First-principles data

Crystal  Space group  System  Functional  Result
LiMg4RhF12  P21212  (310) surface  DFT-r2SCAN  energy of adsorption of CO using the density functional chosen for this attempt -2.66 eV; adsorbate bond length d(CO) 1.129 Å
PdF2-type magnesium difluoride(111)  -  -  DFT-r2SCAN  energy of adsorption of CO using the density functional chosen for this attempt -0.38 eV; adsorbate bond length d(CO) 1.123 Å
HgBe3I6  R-3  (11-20) surface  r2SCAN+rVV10  energy of adsorption of CO using the density functional chosen for this attempt -0.74 eV; adsorbate bond length d(CO) 1.124 Å
YF3  P-3c1  (0001) surface  DFT-r2SCAN  energy of adsorption of CO using the density functional chosen for this attempt -0.32 eV; adsorbate bond length d(CO) 1.123 Å
orthorhombic CoSbSe(100)  Pbca, orthorhombic  slab: large  r2SCAN+rVV10  energy of adsorption of CO using the density functional chosen for this attempt -1.90 eV
hexagonal Nb₅Ge₃C(10-10)  P6₃/mcm, hexagonal  -  r2SCAN+rVV10  energy of adsorption of CO using the density functional chosen for this attempt -2.30 eV
HfGe7Se16  P-4  (111) surface, slab: large  r2SCAN+rVV10  energy of adsorption of CO using the density functional chosen for this attempt -0.86 eV
θ-aluminium trifluoride(101)  -  -  DFT-r2SCAN  energy of adsorption of CO using the density functional chosen for this attempt -0.70 eV; adsorbate bond length d(CO) 1.118 Å
fluorite-type manganous fluoride(111)  -  -  DFT-r2SCAN  energy of adsorption of CO using the density functional chosen for this attempt -0.33 eV; adsorbate bond length d(CO) 1.123 Å
rhombohedral BiSnTe₃(0001)  R3m, rhombohedral  -  r2SCAN+rVV10  energy of adsorption of CO using the density functional chosen for this attempt -0.10 eV; energy of adsorption of COOH using the density functional chosen for this attempt 0.01 eV; E_ads(CO) − E_ads(COOH) with this run's functional -0.11 eV
rhombohedral NaSc₆RhI₁₂(11-20)  R-3, rhombohedral  -  r2SCAN+rVV10  energy of adsorption of CO using the density functional chosen for this attempt -0.74 eV; adsorbate bond length d(CO) 1.127 Å
tetragonal Mg₃Rh₂F₁₂(110)  P-42₁m, tetragonal  -  DFT-r2SCAN  energy of adsorption of CO using the density functional chosen for this attempt -2.52 eV